Simulation summary

At the r2SCAN level, cubic FrKTiCl<sub>6</sub> (#216) shows a density of 3.258 g/cm³, a mean distance to the nearest neighbour of 2.635 Å, a lattice constant a of 10.21 Å and a mean distance from the K site to its 12 nearest neighbours of 3.617 Å.
At the PBEsol level, tetragonal LiAgGa<sub>2</sub>Te<sub>4</sub> (#82) shows a density of 5.378 g/cm³, a mean distance to the nearest neighbour of 2.653 Å, a lattice constant a of 6.283 Å, a lattice constant c of 11.96 Å, a mean distance from Li to its 4 nearest neighbours of 2.710 Å and a mean distance from Ag to its 4 nearest neighbours of 2.744 Å.